Simulation summary

We ran DFT-r2SCAN on Ag₂Pt₂La₃Ge₄ in Immm, #71 and found that its colour CIELAB (L*) is 71, its colour CIELAB (a*) is 3, its colour CIELAB (b*) is -1 and its colour CIELAB (C*) is 3.
When AlAu₂Mg in P6₃/mmc, #194 is calculated with DFT-r2SCAN, the colour CIELAB (L*) is 84, the colour CIELAB (a*) is -2, the colour CIELAB (b*) is -1 and the colour CIELAB (C*) is 2.
We ran DFT-r2SCAN on Ti3W3B4 in Amm2 and found that its colour CIELAB (L*) is 78, its colour CIELAB (a*) is -1, its colour CIELAB (b*) is 3 and its colour CIELAB (C*) is 4.
When Rh₆Ca₂B in Fm-3m, #225 is calculated with DFT-r2SCAN, the colour CIELAB (L*) is 84, the colour CIELAB (a*) is 3, the colour CIELAB (b*) is 1 and the colour CIELAB (C*) is 3.